Calculated properties

PBE+D3(BJ) gives neutral V_S (next to 3 Mo) in hexagonal ZrMoS4 in P-6m2 (supercell of 24 atoms) (remark: doubtful) a DOS within ~0.4 eV of EF of 0.343 states/eV per atom.
DFT-LDA gives a two-dimensional structure of SnGeCr4Si2Se12 (remark: doubtful) a valence band maximum below the vacuum level of 5.80 eV.
GGA-PBE gives the (001) face of karrooite (MgTi2O5) (10.1 Å thick layer) an electron affinity χ of 3.91 eV.
PW91 predicts that a two-dimensional structure of Sn2Ge2Se3S5 (remark: doubtful: it includes the strain energy of another functional's geometry) has a mixing energy relative to isostructural SnGeSe4 and SnGeS4 sheets of -1.030 meV/atom.
GGA-PBE gives the (010) surface of Hf4CN3 in C2/m (6.5 Å film) an average nearest-neighbor distance of 2.150 Å, a film thickness t from the outermost nuclear positions of 4.908 Å and a shortest interatomic contact of 2.099 Å.
GGA-PBE gives Pt_Ni (site 2 of 3) in orthorhombic FeNiB in Amm2 (substitution level 1/8) a substitutional energy of 0.47 eV.
BLYP predicts that the (100) surface of TiNiGeSi in Pmn21 (3.9 Å film) has a vacuum work function of 4.01 eV.
GGA-PBE predicts that the (111) face of cubic Ru in Fm-3m (6.5 Å thick layer) has a vacuum work function of 5.12 eV. As measured, Ru (P63/mmc) has a work function of 4.73 eV (contact potential difference).
LDA (VWN) predicts that Sb_Sn (4-fold site) in cubic GeSn5N8 in F-43m (20% Sb-doped) (remark: doubtful) has a total spin moment per cell of 0.000 μ_B and a largest local spin magnetic moment μ_spin of 0.000 μ_B.
SevenNet-l3i5 (machine-learned potential) gives tetragonal Pb2TiVO6 in P4/mmm a bulk modulus of 163 GPa.
HSE06@PBE gives the (0001) surface of corundum-type In2O3 in R-3c (9.7 Å film) a valence band maximum below the vacuum level of 7.47 eV. In the lab, In2O3 (Ia-3) shows an ionisation energy of 8.15 eV.
GGA-PBE gives Pb_Nb in orthorhombic TaNbC2 in Pmma (substitution level 1/8) (remark: doubtful: it includes the strain energy of another functional's geometry) a substitutional energy of 8.17 eV.
GGA-PBEsol gives the (10-11) surface of SnSb2S2Te2 in R-3m (10.6 Å film) a computed band gap of 0.00 eV.
revPBE predicts that KMnS2 in C2/c (remark: doubtful: it includes the strain energy of another functional's geometry) has an enthalpy of formation of -0.92 eV per atom.
HSE06@PBE predicts that neutral V_O in rhombohedral KRbSn2O3 in R-3m (supercell of 28 atoms) has a computed width of the largest electronic gap close to EF of 1.046 eV and a computed energy gap between occupied and unoccupied states of 1.046 eV.
mBJ gives F_O (next to 2 Hf and 1 Ti) in orthorhombic HfTiO4 in P2_12_12 (12.5% F-doped) a total spin moment per cell of 1 μ_B and a largest local spin magnetic moment μ_spin of 0.776 μ_B.